Simulation summary

Formula & Space group & Functional & Formation energy from the elements [eV atom⁻¹] & experiment \\
\hline
PtS2 & P63/mmc & optB88-vdW & -0.02 & PtS2 (P-3m1): formation enthalpy = -0.3851 eV/atom (298 K) \\
AlGa3As4 & Cm & DFT-LDA & -0.34 & - \\